Calculated properties

When the reaction C4H12NSi* + H2 → C4H13NSi + H* at a full inhibitor layer of bis(dimethylamino)dimethylsilane (bound by SiMe2(NMe2)2 + H* → SiC4H12N* + C2H7N; 3.1 per nm²) on a-Ta2O5 slab with 4.7 surface OH per nm² (1.27 nm² cell) is calculated with ωB97M-V//r2SCAN+rVV10 (remark: r2SCAN+rVV10 missed its lab check on layers' densities and losses; one patch of a glass that a learned potential made; the slab has a lower form), the reaction energy from the separated reactants to the separated products is 1.61 eV. We ran ωB97M-V//r2SCAN+rVV10 with a CCSD(T) cluster correction on the reaction O-SiH(NMe2)2* + H2O → O-SiH(NMe2)(OH)* + HNMe2 (co-reactant's ligand exchange; following O-H* + SiH(NMe2)3 → O-SiH(NMe2)2* + HNMe2; the grafted Si is bonded to one O of the surface) on amorphous SiO2 with an areal OH density of 4.1 groups/nm² (1.45 nm² cell) (remark: not checked against measurements; one patch of a glass that a learned potential made; the by-product is still bonded) and found that its ΔE_rxn from the separated reactants to the adsorbed products, prior to desorption is -0.43 eV and its energy of desorption of the gaseous product is 0.18 eV. When the reaction Si-N + H2 → Si-H + H-N of one molecule with one Si-N bond in Si-rich hydrogenated amorphous silicon nitride (a-SiN:H, 13 at.% H, Si52N56H16 supercell) (lowest found in a search over such bonds) is calculated with r2SCAN on r2SCAN+rVV10 geometries (remark: the same calculation in r2SCAN+rVV10 missed its lab check on reaction energies; the glass is a bond-switching model), the energy of reaction from the separated gas molecule and glass, negative when energetically favored is -0.64 eV. When the reaction O-H* + O-BCl2* → (O)2BCl* + HCl (later ligand exchange; following O-H* + BCl3 → O-BCl2* + HCl; the grafted B is bonded to one O of the surface) on hydroxylated α-Al2O3(0001), with 15.3 bridging OH per nm² (1.37 nm² cell) is calculated with r2SCAN+rVV10 (remark: not checked against measurements), the reaction energy to the separated products is 0.23 eV, the ΔE(ads. products), pre-desorption reaction energy is -0.40 eV and the energy of desorption of the gaseous product is 0.63 eV. We ran RPBE//rev-vdW-DF2 on the surface reaction SiFN(CH3)2_ads → N(CH3)2_ads + SiF_ads at the Co/Si-terminated (100) surface of CoSi (remark: not checked against measurements) and found that its surface reaction energy ΔE, each adsorbate in its own cell is 0.27 eV. When the reaction NH3* + Cl* → NH2* + HCl* on the Co(0001) surface is calculated with rev-vdW-DF2 (remark: not checked against measurements), the surface reaction energy ΔE, each adsorbate in its own cell is 1.76 eV. When H atom transfer from adsorbed CH3NH2 to the Al-terminated θ-CuAl2(001) surface, leaving CH3NH* is calculated with RPBE//rev-vdW-DF2 (remark: not checked against measurements), the surface reaction energy ΔE, each adsorbate in its own cell is -0.15 eV. We ran optB88-vdW//r2SCAN+rVV10 on the reaction iPrOH → OiPr* + H* (by O-H scission; iPrOH = isopropanol) on bare Mo(110) surface (1.12 nm² cell) (remark: not checked against measurements) and found that its E(adsorbed products) − E(separated reactants) is -2.63 eV. We ran RPBE//rev-vdW-DF2 on the reaction NbCl5* + H* → NbCl4* + HCl* on Si-terminated NbSi2(10-12) (remark: this method puts whole depositions too far uphill) and found that its surface reaction energy ΔE, each adsorbate in its own cell is 0.69 eV. When the reaction AlH(CH3)2Br(a) → AlH(CH3)2(a) + Br(a) on Al-terminated γ-TiAl(110) is calculated with r2SCAN+rVV10//rev-vdW-DF2 (remark: this method puts whole depositions too far uphill; a bond is so stretched that an adsorbate may be little more than its pieces; the slab's lower magnetic state isn't used), the surface reaction energy ΔE, each adsorbate in its own cell is 0.15 eV. We ran rev-vdW-DF2 on direct dissociation of CO* to adsorbed C and adsorbed O over Pt(111) (remark: not checked against measurements) and found that its surface reaction energy ΔE, each adsorbate in its own cell is 1.74 eV. When P-P bond scission in adsorbed P2 to give 2 P* on Ir(111) is calculated with optB88-vdW//rev-vdW-DF2 (remark: not checked against measurements), the surface reaction energy ΔE, each adsorbate in its own cell is -1.22 eV.